monoclinic Ge3Sn3Pb2 (C2) by DFT-PBEsol (remark: doubtful: the cell and its end members may not have kept one structure) -> ΔE_mix vs. Fmm2 Ge3Sn5 and Fmm2 Ge3Pb5 9.838 meV per atom